Calculated properties

At the SCAN level, B1 C5 Li1 [Amm2, orthorhombic] (remark: doubtful: it includes the strain energy of another functional's geometry) shows a formation energy of -0.2 eV per atom.

At the PET-MAD-S 1.6+D3(BJ) (machine-learned potential) level, the (11-20) As1 I1 Mg2 surface [R3m, rhombohedral] (film 4.4 angstroms in thickness) shows a surface energy of 0.4 J/m².